Calculated properties

1. AlGaO3 (R3c, rhombohedral): DFT (r2SCAN) a-axis length 4.879 Å, lattice parameter c 13.19 Å, crystallographic density Dx 5.301 g/cc, average nearest-neighbor distance ⟨dNN⟩ 1.880 Å
2. Cs2InF5 (P4/mmm), +1.5% biaxial strain in the (001) plane: hybrid DFT (HSE06) a-axis length 6.866 Å, lattice parameter c 4.248 Å, crystallographic density Dx 3.944 g/cc, average nearest-neighbor distance ⟨dNN⟩ 2.366 Å, shortest Cs–neighbor distance in the first coordination shell 3.246 Å, maximum first-shell bond length around cesium 3.433 Å
3. InSbTe2 (P4/mmm, tetragonal): DFT (r2SCAN) a-axis length 4.441 Å, lattice parameter c 6.265 Å, crystallographic density Dx 6.608 g/cc, average nearest-neighbor distance ⟨dNN⟩ 3.132 Å
4. GaAl3P2Sb2 (Amm2): DFT (r2SCAN) a-axis length 4.107 Å, b lattice parameter 8.213 Å, lattice parameter c 11.66 Å, crystallographic density Dx 3.850 g/cc, average nearest-neighbor distance ⟨dNN⟩ 2.474 Å